First-principles data

Task: estimate the HSE12s result for Sc₂Ru₃In (#65).
Answer: theoretical band gap 0.00 eV

Q: What does HISS give for AgCu (#221)?
A: The DOS near E_F (about ±0.2 eV) is 0.243 states/eV per atom and the average electron speed at the Fermi level is 15.17 10⁵ m/s.

Task: estimate the HSE06 hybrid DFT result for RbBrCl₂ (#166).
Answer: ΔE_f -1.10 eV per atom
In experiments on RbBrCl2 (phase not stated), the formation enthalpy is -116.2 kcal/mol (298 K).

Task: estimate the DFT-LDA result for Cs₄TlCl₅ (#79) (remark: without LO-TO splitting).
Answer: highest optical phonon frequency at Γ 144 cm-1